Simulation summary

| Formula | Symmetry | Case | Theory | Result |
|---|---|---|---|---|
| WNbSeTe<sub>3</sub> | P3m1, trigonal | sheared by +1.5% between the [1-100] and [11-20] axes | r2SCAN+rVV10 | density of states within about 0.4 eV of the Fermi level 0.459 states/eV per atom; energy relative to the unstrained cell 0.698 meV/atom; shear stress 0.570 GPa |
| WIr2Co | I4/mmm | - | PBEsol+DMFT | largest lasting moment of a d shell in the paramagnet 0.652 μB; largest instantaneous moment of a d shell 1.574 μB; mass enhancement of the quasiparticles 1.613 |
| Sc<sub>3</sub>BN<sub>4</sub> | Imm2, orthorhombic | - | r2SCAN | volume 12 Å³ per atom |
| C24H18N6 | P-1 | +1.2% biaxial strain in the (010) plane | HSE06+D3 | theoretical band gap 0.6 eV |